## Ti in P6/mmm
GGA-PBE results
remark: without LO-TO splitting
highest optical phonon frequency at Γ: 215 cm-1

## orthorhombic Mn3Pd in Pmm2
LDA results
electronic DOS in a window of about ±0.2 eV centered on the Fermi energy: 1.257 states/eV per atom
⟨v_F⟩: 2.313 10⁵ m/s

## Cs4I3Br in Im-3m, at 3 GPa
GGA-PBE results
cell volume per atom: 40.8 A^3/atom

## orthorhombic titanium orthosilicate in Cmmm
LDA results
hole effective mass m_h* harmonically averaged over directions: 1.864 m0